Computed values

Formula; Symmetry; Functional; Modulus of rigidity (G) [GPa]; Young's modulus E [GPa]; Lateral contraction ratio ν; D_calc [g/cm^3]; Incompressibility K [GPa]; Universal anisotropy
GdRe4Si2; Pnnm, no. 58; r²SCAN; 113; 294; 0.30; 14.1; 251; 0.67
Y2Sc2In2O; I4/mmm, no. 139; r²SCAN; 51.0; 126; 0.23; 5.44; 78.0; 0.47
SrCa(CO3)2; C2/c, no. 15; r²SCAN; 28.8; 76.3; 0.32; 3.29; 71.5; 1.7
TiIrO4; Pc, no. 7; r²SCAN; 88.3; 238; 0.35; 7.93; 257; 1.6